Calculated properties

## BaSrMgMoO<sub>6</sub> [F-43m]
r²SCAN results
shear modulus: 86 GPa
Young's modulus: 213 GPa

## Zr<sub>7</sub>Ni<sub>8</sub>Sn<sub>4</sub>Sb<sub>4</sub> [I-4m2]
r2SCAN+rVV10 results
shear modulus: 75 GPa
Young's modulus: 187 GPa

## Si2P2H7 [P-1]
r²SCAN results
shear modulus: 2 GPa
Young's modulus: 5 GPa

## Tm<sub>2</sub>Ru<sub>3</sub>Ge<sub>5</sub> [Ibam]
r²SCAN results
shear modulus: 75 GPa
Young's modulus: 194 GPa

## Ir<sub>2</sub>Sn<sub>4</sub>GeSi [P2<sub>1</sub>]
r²SCAN results
shear modulus: 48 GPa
Young's modulus: 123 GPa

## Cs<sub>2</sub>Mn<sub>4</sub>Se<sub>5</sub> [I4/m]
r2SCAN+rVV10 results
shear modulus: 14 GPa
Young's modulus: 35 GPa

## TaAsO<sub>5</sub> [Ama2]
r²SCAN results
shear modulus: 39 GPa
Young's modulus: 90 GPa

## Sc3ON2 [C2/m]
r²SCAN results
shear modulus: 155 GPa
Young's modulus: 372 GPa